Calculated properties

LDA on r2SCAN+rVV10 geometries run on fluorine substituted on the oxygen site at the 180° domain wall on (010) in ferroelectric Pca2_1 HfO2, tetragonal mode preserved across the wall, polar layers in registry, charge state +1, defect at (0.25, 0.75, 0.25) in the nonpolar parent cell, 3-fold coordinated O site, one defect per 53 Å² of wall, wall motion with O remaining inside its cation tetrahedron (remark: not checked against measurements; uncorrected for its images' field, which can attract the wall; may be far too low, as this method favours a form midway through the step) finished: activation energy of the single wall step that crosses the defect, taken in the easier direction = 0.244 eV, energy barrier for the DW to step through the point defect, hard direction of motion = 0.245 eV
HSE06 on r2SCAN+rVV10 geometries run on lanthanum substituted on the hafnium site at the 180° domain wall on (010) in ferroelectric Pca2_1 HfO2, tetragonal pattern kept, polar layers in register, +1% biaxial strain across the polar axis, charge -1, defect at (0, 0, 0) of the non-polar parent cell, one defect per 53 Å² of wall, wall moving with O staying in its cation tetrahedron (remark: not checked against measurements; uncorrected for its images' field, which can attract the wall) finished: activation energy of the single wall step that crosses the defect, taken in the easier direction = 0.289 eV, energy barrier for the DW to step through the point defect, hard direction of motion = 0.338 eV, Ea for domain-wall motion past the defect (overall, easy direction) = 0.505 eV, overall activation energy for the domain wall to cross the defect, harder direction = 0.506 eV